When aqueous [Sc(C6H4O2)2(H2O)2]⁻ (octahedral, singlet, ligand bound by 4 phenolic O; ligand, in any protonation state: catecholate) is calculated with ωB97M-V/SMD//B3LYP-D4 with 12 explicit outer waters, the summed IAO partial charge of the outer waters is -0.19 e.

We ran ωB97M-V/SMD//B3LYP-D4 with 12 explicit outer waters on [TiO(C₂H₄O₂)₂(H₂O)₃]²⁺(aq) (octahedral, singlet, ligand bound by 2 carboxyl O, protonated at carboxyl O ×2; ligand, in any protonation state: acetate) and found that its summed IAO partial charge of the outer waters is 0.67 e.

When [Ce(SO₃)(H₂O)₇]⁺(aq) (square antiprismatic, doublet, ligand bound by 1 O; ligand, in any protonation state: sulfite) is calculated with ωB97M-V/SMD//B3LYP-D4 with 12 explicit outer waters, the summed IAO partial charge of the outer waters is 0.14 e.

When [Co(C₂H₈N₂)₃]²⁺(aq) (octahedral, quartet, ligand bound by 6 amine N; ligand, in any protonation state: ethylenediamine) is calculated with ωB97M-V/SMD//B3LYP-D4 with 12 explicit outer waters, the summed IAO partial charge of the outer waters is 0.16 e.

When aqueous-phase [Cu(C₅H₁₀NO₂S)(H₂O)₂] (tetrahedral, singlet, ligand bound by 1 amine N and 1 thioether S; ligand, in any protonation state: L-methioninate) is calculated with ωB97M-V/SMD//B3LYP-D4 with 12 explicit outer waters, the summed IAO partial charge of the outer waters is -0.11 e.

We ran ωB97M-V/SMD//B3LYP-D4 with 12 explicit outer waters on aqueous [Ti(C2H4NO2)(OH)(H2O)3]²⁺ (octahedral, singlet, ligand bound by 1 O on N and 1 carbonyl O, protonated at amide N; ligand, in any protonation state: acetohydroxamate) and found that its summed IAO partial charge of the outer waters is 0.75 e.

We ran ωB97M-V/SMD//B3LYP-D4 with 12 explicit outer waters on [Co(C₇H₅O₂)(H₂O)₅]⁺(aq) (octahedral, quartet, ligand bound by 1 carboxyl O; ligand, in any protonation state: benzoate) and found that its summed IAO partial charge of the outer waters is 0.28 e.

When [Sb(C₃H₂O₄)(OH)₄]⁻ dissolved in water (octahedral, singlet, ligand bound by 2 carboxyl O; ligand, in any protonation state: malonate) is calculated with ωB97M-V/SMD//B3LYP-D4 with 12 explicit outer waters, the summed IAO partial charge of the outer waters is -0.33 e.